Simulation summary

When the gas-phase reaction Si(OtBu)4 → Si(OH)(OtBu)3 + Me2C=CH2 is calculated with transition-state theory on r2SCAN-D4//PBE0-D3(BJ) (remark: not checked against measurements), the lg(k∞/s⁻¹) at T = 200 °C is -8.8, the lg(k∞/s⁻¹) at T = 300 °C is -4.7 and the lg(k∞/s⁻¹) at T = 400 °C is -1.8.
When the gas-phase reaction TaCl4(OEt) → TaCl4(OH) + C2H4 is calculated with transition-state theory on CCSD(T)//PBE0-D3(BJ) (remark: not checked against measurements), the lg(k∞/s⁻¹) at T = 200 °C is -8.3, the lg(k∞/s⁻¹) at T = 300 °C is -4.4 and the lg(k∞/s⁻¹) at T = 400 °C is -1.6.
We ran transition-state theory on PBE0-D3(BJ) on the gas-phase reaction Pt(MeCp)HMe2 → Pt(MeCp)Me + CH4 (remark: not checked against measurements; the saddle lies below the separated products; a ground state's spin is unsure) and found that its lg(k∞/s⁻¹) at T = 200 °C is 5.5, its lg(k∞/s⁻¹) at T = 300 °C is 6.9 and its lg(k∞/s⁻¹) at T = 400 °C is 7.9.
When the gas-phase reaction Te(NEtMe)2 → Te(NHMe)(NEtMe) + C2H4 is calculated with transition-state theory on ωB97M-V//PBE0-D3(BJ) (remark: not checked against measurements), the lg(k∞/s⁻¹) at T = 200 °C is -17.0, the lg(k∞/s⁻¹) at T = 300 °C is -11.7 and the lg(k∞/s⁻¹) at T = 400 °C is -7.9.
When the gas-phase reaction TaCl4(NHEt) → TaCl4(NH2) + C2H4 is calculated with transition-state theory on CCSD(T)//PBE0-D3(BJ) (remark: not checked against measurements), the lg(k∞/s⁻¹) at T = 200 °C is -16.8, the lg(k∞/s⁻¹) at T = 300 °C is -11.4 and the lg(k∞/s⁻¹) at T = 400 °C is -7.6.
We ran transition-state theory on ωB97M(2)//PBE0-D3(BJ) on the gas-phase reaction TeH(NMe2) → Te + HNMe2 (remark: not checked against measurements; the products need a change of spin) and found that its lg(k∞/s⁻¹) at T = 200 °C is -2.3, its lg(k∞/s⁻¹) at T = 300 °C is 0.4 and its lg(k∞/s⁻¹) at T = 400 °C is 2.3.
When the gas-phase reaction Mo(NMe2)5 → MoH(NMe2)4 + MeN=CH2 is calculated with transition-state theory on ωB97M-V//PBE0-D3(BJ) (remark: not checked against measurements), the lg(k∞/s⁻¹) at T = 200 °C is 0.0, the lg(k∞/s⁻¹) at T = 300 °C is 2.4 and the lg(k∞/s⁻¹) at T = 400 °C is 4.0.
When the gas-phase reaction Cd(NEt2)2 → Cd(NHEt)(NEt2) + C2H4 is calculated with transition-state theory on ωB97M-V//PBE0-D3(BJ) (remark: not checked against measurements; a lower saddle may have been missed), the lg(k∞/s⁻¹) at T = 200 °C is -15.1, the lg(k∞/s⁻¹) at T = 300 °C is -10.1 and the lg(k∞/s⁻¹) at T = 400 °C is -6.5.
We ran transition-state theory on PBE0-D3(BJ)//ωB97M-V on the gas-phase reaction BiH2(iPr) → BiH3 + propene (remark: not checked against measurements) and found that its lg(k∞/s⁻¹) at T = 200 °C is -9.1, its lg(k∞/s⁻¹) at T = 300 °C is -5.1 and its lg(k∞/s⁻¹) at T = 400 °C is -2.3.
We ran transition-state theory on CCSD(T)//PBE0-D3(BJ) on the gas-phase reaction TaCl4(OiPr) → TaHCl4 + Me2CO (remark: not checked against measurements; the saddle lies below the separated products; a structure keeps a stray imaginary mode) and found that its lg(k∞/s⁻¹) at T = 200 °C is -6.2, its lg(k∞/s⁻¹) at T = 300 °C is -2.8 and its lg(k∞/s⁻¹) at T = 400 °C is -0.4.
We ran transition-state theory on r2SCAN-D4//PBE0-D3(BJ) on the gas-phase reaction SiH2(NEt2)2 → SiH(NEt2) + HNEt2 (remark: not checked against measurements) and found that its lg(k∞/s⁻¹) at T = 200 °C is -16.2, its lg(k∞/s⁻¹) at T = 300 °C is -11.1 and its lg(k∞/s⁻¹) at T = 400 °C is -7.5.
We ran transition-state theory on ωB97M(2)//ωB97M-V on the gas-phase reaction Mo(O)Et4 → Mo(O)HEt3 + C2H4 (remark: not checked against measurements) and found that its lg(k∞/s⁻¹) at T = 200 °C is 2.1, its lg(k∞/s⁻¹) at T = 300 °C is 4.0 and its lg(k∞/s⁻¹) at T = 400 °C is 5.3.
We ran transition-state theory on PBE0-D3(BJ) on the gas-phase reaction SiH3(vinyl) → SiH4 + C2H2 (remark: not checked against measurements) and found that its lg(k∞/s⁻¹) at T = 200 °C is -28.9, its lg(k∞/s⁻¹) at T = 300 °C is -21.4 and its lg(k∞/s⁻¹) at T = 400 °C is -16.1.
When the gas-phase reaction AlH2(NHtBu) → AlH + tBuNH2 is calculated with transition-state theory on PBE0-D3(BJ) (remark: not checked against measurements), the lg(k∞/s⁻¹) at T = 200 °C is -16.3, the lg(k∞/s⁻¹) at T = 300 °C is -11.1 and the lg(k∞/s⁻¹) at T = 400 °C is -7.4.
We ran transition-state theory on CCSD(T)//PBE0-D3(BJ) on the gas-phase reaction AsH2(NEtMe) → AsH + HNEtMe (remark: not checked against measurements; the products need a change of spin) and found that its lg(k∞/s⁻¹) at T = 200 °C is -5.8, its lg(k∞/s⁻¹) at T = 300 °C is -2.4 and its lg(k∞/s⁻¹) at T = 400 °C is -0.1.
We ran transition-state theory on ωB97M(2)//PBE0-D3(BJ) on the gas-phase reaction Si(vinyl)(NMe2)3 → SiH(NMe2)3 + C2H2 (remark: not checked against measurements) and found that its lg(k∞/s⁻¹) at T = 200 °C is -27.5, its lg(k∞/s⁻¹) at T = 300 °C is -20.3 and its lg(k∞/s⁻¹) at T = 400 °C is -15.2.
When the gas-phase reaction Ge(OEt)4 → GeH(OEt)3 + MeCHO is calculated with transition-state theory on CCSD(T)//PBE0-D3(BJ) (remark: not checked against measurements), the lg(k∞/s⁻¹) at T = 200 °C is -16.2, the lg(k∞/s⁻¹) at T = 300 °C is -11.0 and the lg(k∞/s⁻¹) at T = 400 °C is -7.3.
When the gas-phase reaction TiH(NEt2)3 → Ti(NEt2)2 + HNEt2 is calculated with transition-state theory on ωB97M(2)//PBE0-D3(BJ) (remark: not checked against measurements; the saddle lies below the separated products; the program warned about an electronic state; the products need a change of spin), the lg(k∞/s⁻¹) at T = 200 °C is -9.9, the lg(k∞/s⁻¹) at T = 300 °C is -5.8 and the lg(k∞/s⁻¹) at T = 400 °C is -2.9.
We ran transition-state theory on r2SCAN-D4//PBE0-D3(BJ) on the gas-phase reaction ZnCl(NiPr2) → ZnCl(NHiPr) + propene (remark: not checked against measurements) and found that its lg(k∞/s⁻¹) at T = 200 °C is -15.1, its lg(k∞/s⁻¹) at T = 300 °C is -10.2 and its lg(k∞/s⁻¹) at T = 400 °C is -6.7.
When the gas-phase reaction Ge(iPr)Cl3 → GeHCl3 + propene is calculated with transition-state theory on ωB97M-V//PBE0-D3(BJ) (remark: not checked against measurements), the lg(k∞/s⁻¹) at T = 200 °C is -27.0, the lg(k∞/s⁻¹) at T = 300 °C is -19.9 and the lg(k∞/s⁻¹) at T = 400 °C is -15.0.
When the gas-phase reaction Be(NEtMe)2 → BeH(NEtMe) + MeN=CHMe is calculated with transition-state theory on ωB97M-V//PBE0-D3(BJ) (remark: not checked against measurements; the saddle lies below the separated products), the lg(k∞/s⁻¹) at T = 200 °C is -4.5, the lg(k∞/s⁻¹) at T = 300 °C is -1.4 and the lg(k∞/s⁻¹) at T = 400 °C is 0.8.
We ran transition-state theory on PBE0-D3(BJ) on the gas-phase reaction Sb(NEtMe)3 → SbH(NEtMe)2 + MeN=CHMe (remark: not checked against measurements) and found that its lg(k∞/s⁻¹) at T = 200 °C is -13.0, its lg(k∞/s⁻¹) at T = 300 °C is -8.4 and its lg(k∞/s⁻¹) at T = 400 °C is -5.1.
When the gas-phase reaction La(OiPr)3 → La(OH)(OiPr)2 + propene is calculated with transition-state theory on ωB97M(2)//PBE0-D3(BJ) (remark: not checked against measurements), the lg(k∞/s⁻¹) at T = 200 °C is -17.4, the lg(k∞/s⁻¹) at T = 300 °C is -12.0 and the lg(k∞/s⁻¹) at T = 400 °C is -8.2.
We ran transition-state theory on PBE0-D3(BJ) on the gas-phase reaction InH2(OiPr) → InH + iPrOH (remark: not checked against measurements) and found that its lg(k∞/s⁻¹) at T = 200 °C is -5.7, its lg(k∞/s⁻¹) at T = 300 °C is -2.4 and its lg(k∞/s⁻¹) at T = 400 °C is -0.1.